First-principles data

NiRhAs2Se6 (space group #5)
functional: DFT (PBE)
remark: doubtful: it includes the strain energy of another functional's geometry
heat of formation: -0.2 eV/atom

HfTaC2 (space group #123)
functional: PET-MAD-S 1.6 (machine-learned potential)
heat of formation: -0.9 eV/atom